First-principles data

ordered Hf0.8Zr0.2C(110) slab (space group C2/m, No. 12), 9.3 Å film | GGA-PBEsol | workfunction: 3.68 eV
AuPt, film, in (110) orientation,, about 12 Å thick ({100} on the underlying cubic axes), with Hg for the outermost Au | PW91 | workfunction: 5.04 eV
FeNiPt(11-20) slab (space group P3m1, No. 156), 4.0 Å film | GGA-PBEsol | workfunction: 4.84 eV
Si4TiV(010) slab (space group Amm2, No. 38), 5.2 Å film | GGA-PBE | workfunction: 4.50 eV